DFT results

With BEEF-vdW, we obtain for a (112̄0)-oriented surface of SrMgAgZn (R3m) (7.0 Å thick) (remark: doubtful: it includes the strain energy of another functional's geometry) an E_surf of 0.61 J/m^2. Calculations on a (101)-oriented surface of TiAu₂ (I4/mmm) (12.7 Å thick) with DFT (r2SCAN) yield an E_surf of 1.93 J/m^2. Calculations on a (110)-oriented surface of NiTeO₄ (Imma) (4.3 Å thick) with HISS (remark: not the ground state; doubtful: it includes the strain energy of another functional's geometry) yield an E_surf of 0.79 J/m^2. With DFT-PBEsol, we obtain for a (101̄0)-oriented surface of La₂RuIr₃ (P6₃/mmc) (14.1 Å thick) an E_surf of 1.80 J/m^2.